Calculated properties

| formula | space group | case | theory | remark | result |
|---|---|---|---|---|---|
| monoclinic Ga2O3 | - | point defect Bi_Ga, neutral defects on octahedrally coordinated Ga sites at 1×10²⁰ cm⁻³, lattice constants a > c > b | r2SCAN + T-matrix and Boltzmann transport | this method missed its lab check | lattice thermal conductivity along the a axis at room temperature 9.19 W m⁻¹ K⁻¹; lattice thermal conductivity along the b axis at room temperature 15.2 W m⁻¹ K⁻¹; lattice thermal conductivity perpendicular to the ab plane at room temperature 11.7 W m⁻¹ K⁻¹ |
| 3C-SiC | F-43m | Re on C's site, charge +1, 2 unpaired electrons, Re relaxed off the site, no free-carrier scattering, 1e20 defects/cm³ | r2SCAN + T-matrix and Boltzmann transport | this method missed its lab check on dopants that give free carriers; the defect's scattering is probably a little low; leaves out scattering by the defect's spin or reorientation | κL (300 K, boundary MFP 20 nm) 26.1 W m⁻¹ K⁻¹; κL (300 K, boundary MFP 100 nm) 49.8 W m⁻¹ K⁻¹; κL (300 K, boundary MFP 1000 nm) 70.7 W m⁻¹ K⁻¹ |
| ZnInGaO4 | R3m, no. 160 | point defect W_In, ordered supercell, q = +2, 1 unpaired e⁻, free carriers excluded as phonon scatterers, averaged over all directions | r2SCAN + T-matrix and Boltzmann transport | this method missed its lab check on dopants that give free carriers; the defect's scattering is probably a little low; leaves out scattering by the defect's spin or reorientation; the change in the bonds probably reaches beyond the atoms calculated; the real, disordered material conducts heat much less well | κ_lat(300 K) at a defect concentration of 1×10¹⁷ cm⁻³ 24.0 W m⁻¹ K⁻¹; phononic thermal conductivity at room temperature with 1 × 10¹⁸ defects per cubic centimeter 23.8 W m⁻¹ K⁻¹; κ_lat(300 K) at a defect concentration of 1×10¹⁹ cm⁻³ 22.8 W m⁻¹ K⁻¹; lattice thermal conductivity (LTC) with 1 × 10^20 defects/cm^3 at room temperature 17.9 W m⁻¹ K⁻¹; κL at room temperature with 1 × 10²¹ defects/cm³ 9.65 W m⁻¹ K⁻¹ |
| m-HfO2 | - | point defect P_O, threefold-coordinated O site, charge state +1, P relaxed off-site into an interstitial–vacancy-like configuration, free-carrier scattering neglected, directionally averaged | r2SCAN + T-matrix and Boltzmann transport | this method missed its lab check on dopants that give free carriers; the defect's scattering is probably a little low; the host's anharmonic force constants fit less well than usual | κ_lat(300 K) at a defect concentration of 1×10¹⁷ cm⁻³ 13.0 W m⁻¹ K⁻¹; phononic thermal conductivity at room temperature with 1 × 10¹⁸ defects per cubic centimeter 13.0 W m⁻¹ K⁻¹; κ_lat(300 K) at a defect concentration of 1×10¹⁹ cm⁻³ 12.6 W m⁻¹ K⁻¹; lattice thermal conductivity (LTC) with 1 × 10^20 defects/cm^3 at room temperature 10.1 W m⁻¹ K⁻¹; κL at room temperature with 1 × 10²¹ defects/cm³ 5.11 W m⁻¹ K⁻¹ |